Simulation summary

| compound | symmetry | system | method | (0001) out-of-plane strain [%] |
|---|---|---|---|---|
| ordered ZnGa$_{0.5}$Al$_{1.5}$O$_4$ | R$\bar{3}$m | +1.2% equibiaxial strain in (0001) | r2SCAN meta-GGA | -0.677 |
| Al$_3$NP$_2$ | P3m1 | -2% equibiaxial strain in (0001) | HSE06 hybrid DFT | 0.931 |
| Pt6SnPb5 | R32 | -1.5% biaxial strain in the (0001) plane | r2SCAN meta-GGA | 1.002 |
| wurtzite ZnTe | - | -1.2% equibiaxial strain in (0001) | r2SCAN meta-GGA | 0.683 |
| TaS2 | R-3m | -2.4% biaxial strain in the (0001) plane | r2SCAN+D3(BJ) | 0.922 |
| low-pressure Mg$_3$BN$_3$ | - | -3% equibiaxial strain in (0001) | HSE06 hybrid DFT | 1.446 |
| Ge$_2$Si | P$\bar{3}$m1 | +1.5% equibiaxial strain in (0001) | r2SCAN meta-GGA | -0.489 |
| ordered Sn$_{0.75}$Ge$_{0.25}$S$_{0.5}$Se$_{1.5}$ | P3m1 | -1.6% equibiaxial strain in (0001) | r2SCAN+D3(BJ) | 1.249 |
| Pt$_2$B | P6$_3$/mmc | +1.5% equibiaxial strain in (0001) | r2SCAN meta-GGA | -1.282 |
| HfTiVN$_3$ | P3m1 | -1.6% equibiaxial strain in (0001) | r2SCAN meta-GGA | 1.318 |
| ScAl$_5$N$_6$ | P3m1 | -3% equibiaxial strain in (0001) | r2SCAN meta-GGA | 1.800 |
| B2NP | R3m | +1.5% biaxial strain in the (0001) plane | r2SCAN meta-GGA | -0.333 |
| MgRh$_5$ | R32 | +2.4% equibiaxial strain in (0001) | r2SCAN meta-GGA | -1.792 |
| TiTe$_2$ | P6$_3$mc | +1.5% equibiaxial strain in (0001) | r2SCAN+D3(BJ) | -1.255 |
| W2N | P63/mmc | -0.8% biaxial strain in the (0001) plane | r2SCAN meta-GGA | 0.478 |
| HfSnS$_2$Se$_2$ | P$\bar{3}$m1 | -1.5% equibiaxial strain in (0001) | r2SCAN+D3(BJ) | 0.878 |